Calculated properties

DFT-r2SCAN run on Si (space group Fd-3m), substitutional Cr on the Si site at the 30° Shockley partial dislocation, Burgers vector 1/6⟨112⟩, line along ⟨110⟩, glide plane (111), core structure: glide set, with its core atoms paired along the line, one defect per 15.4 Å of line finished: distance from Cr to its nearest atom (at the core, charge -1) = 2.38 Å, Löwdin charge of Cr (at the core, charge -1) = 0.71 e, Hirshfeld moment of Cr (at the core, charge -1) = 3.05 μB, distance of its best site from the core's centre (charge -1) = 0.8 Å, excess Voronoi volume of its best site in the clean core (charge -1) = 1.9 %